| Compound | Space group | System | Functional | Remark | Result |
|---|---|---|---|---|---|
| Si | - | B-vacancy complex (Va_Si–B_Si), charge 0, spin 1/2, about Cs symmetry, nucleus: Si with 4 Si at 2.36 Å, 5.89 Å from the atom with the most spin | DD-PBE0 on HSE06 geometries | - | net spin within the atom's Voronoi cell 0.013 electrons |
| β-Si3N4 | P63/m | interstitial Fe, charge 0, spin 1, about S6 symmetry, nucleus: Si with 4 N at 1.73 to 1.74 Å, 5.76 Å from the atom with the most spin, mean of 6 alike | PBEsol on HSE06 geometries | - | net spin within the atom's Voronoi cell -0.001 electrons |
| 4H-SiC | P63mc, no. 186 | H-vacancy pair (H_i–Va_Si), 4H polytype, charge 0, spin 3/2, on the hexagonal site of Si, about C3v symmetry, nucleus: Si with 4 C at 1.84 to 1.89 Å, 1.84 Å from the atom with the most spin, mean of 6 alike | DD-PBE0 on HSE06 geometries | a state with opposed spins is lower; not HSE06's ground state | net spin within the atom's Voronoi cell 0.011 electrons |
| GaN | - | F in an interstitial position (F_i), charge 0, spin 1/2, about Cs symmetry, nucleus: F with 1 Ga at 1.87 Å and 1 N at 2.14 Å, part of the defect, 2.14 Å from the atom with the most spin | HSE06 | this charge is never the stable one | net spin within the atom's Voronoi cell 0.074 electrons; net s-electron spin within the atom's projector augmented-wave sphere 0.004 electrons; net p-electron spin within the atom's projector augmented-wave sphere 0.065 electrons |
| ferroelectric orthorhombic HfO2 | - | substitutional N on the O site (N_O), charge 0, spin 1/2, on the O site with 3 Hf at a mean 2.10 Å, about C1 symmetry, nucleus: Hf with 1 N at 2.10 Å and 6 O at 2.11 to 2.24 Å, 2.1 Å from the atom with the most spin | HSE06 | the electron may be partly the host's own | net spin within the atom's Voronoi cell -0.002 electrons; net s-electron spin within the atom's projector augmented-wave sphere -0.001 electrons; net p-electron spin within the atom's projector augmented-wave sphere -0.001 electrons; d-orbital spin population in the atom's PAW sphere -0.004 electrons |
| low quartz (SiO2) | - | oxygen divacancy (Va_O–Va_O), charge +1, spin 1/2, about C1 symmetry, nucleus: Si with 2 O at 1.64 Å and 1 Si at 2.41 Å, with the most spin | PBEsol on HSE06 geometries | this charge is never the stable one | net spin within the atom's Voronoi cell 0.627 electrons |
| GaP | - | P self-interstitial (P_i), charge 0, spin 1/2, about Cs symmetry, nucleus: Ga with 4 P at 2.36 to 2.37 Å, 5.42 Å from the atom with the most spin, mean of 2 alike | r2SCAN on HSE06 geometries | - | net spin within the atom's Voronoi cell 0.010 electrons |
| zinc blende SiGe | - | silicon–germanium divacancy (Va_Si–Va_Ge), an ordered alloy, charge -2, spin 1, about Cs symmetry, nucleus: Si with 4 Ge at 2.40 to 2.42 Å, 2.42 Å from the atom with the most spin, mean of 2 alike | HSE06 | - | net spin within the atom's Voronoi cell 0.050 electrons; net s-electron spin within the atom's projector augmented-wave sphere 0.003 electrons; net p-electron spin within the atom's projector augmented-wave sphere 0.014 electrons; d-orbital spin population in the atom's PAW sphere 0.003 electrons |
| wurtzite ZnO | P63mc | Ag on Zn's site, charge 0, spin 1/2, about C3v symmetry, nucleus: Ag with 4 O at 2.08 to 2.21 Å, part of the defect and with the most spin | DD-PBE0 on HSE06 geometries | - | net spin within the atom's Voronoi cell 0.450 electrons |
| sinoite (Si2N2O) | - | H-vacancy pair (H_i–Va_N), charge -1, spin 1/2, about C1 symmetry, nucleus: Si with 1 H at 1.54 Å, 1 O at 1.66 Å and 2 N at 1.78 to 1.81 Å, with the most spin | DD-PBE0 on HSE06 geometries | this charge is never the stable one | net spin within the atom's Voronoi cell 0.252 electrons |
| hexagonal La2O3 | P-3m1, no. 164 | substitutional Al on the La site (Al_La), charge +1, spin 1/2, about Cs symmetry, nucleus: La with 7 O at 2.34 to 2.80 Å, 2.8 Å from the atom with the most spin, mean of 2 alike | r2SCAN on HSE06 geometries | - | net spin within the atom's Voronoi cell -0.006 electrons |
| m-ZrO2 | - | O-H pair (O_i–H_i), charge 0, spin 1/2, about C1 symmetry, nucleus: Zr with 8 O at 2.10 to 2.40 Å, 2.21 Å from the atom with the most spin | DD-PBE0 on HSE06 geometries | this charge is never the stable one | net spin within the atom's Voronoi cell -0.009 electrons |
| Ge | - | F-vacancy pair (F_i–Va_Ge), at the measured lattice, charge -2, spin 1/2, about C1 symmetry, nucleus: Ge with 4 Ge at 2.45 to 2.46 Å, 2.46 Å from the atom with the most spin | HSE06 | probably depends on the cell's size; sensitive to the k-mesh | net spin within the atom's Voronoi cell 0.045 electrons; net s-electron spin within the atom's projector augmented-wave sphere 0.004 electrons; net p-electron spin within the atom's projector augmented-wave sphere 0.017 electrons; d-orbital spin population in the atom's PAW sphere 0.002 electrons |